DFT results

## non-crystalline SiO₂ with 4.1 surface OH groups per square nanometer, reaction [C5H12O2Si]H* + RuO4 → [C5H12O2Si]ORuO2(OH)* at a full inhibitor layer of trimethoxy(propyl)silane (bound by Si(nPr)(OMe)3 + H* → SiC5H13O2* + CH4O; 2.8 per nm²), 1.45 nm² cell
optB88-vdW//r²SCAN+rVV10 results
remark: not checked against measurements; an unconfirmed saddle; one patch of a glass that a learned potential made; the slab has a lower form
transition-state energy (relative to the separated reactants): 0.43 eV
activation barrier (from the adsorbed state): 0.88 eV

## unmodified ruthenium (0001), ordered monolayer of the phosphonic acid C2H7O3P (R-PO(OH)2 → RPO3H* + ½ H2, R = ethyl), 3.17 molecules per nm², 1 per cell
r²SCAN+rVV10 on rev-vdW-DF2 geometries results
remark: this kind of calculation missed its lab check; such changes were mostly too negative
change in work function on coating: -2.34 eV